Computed values

HISS predicts that CrB-type zirconium monosilicide has a computed band gap of 0.00 eV. In the lab, ZrSi (B27, Pnma) shows a band gap of 0 eV (metallic, no gap).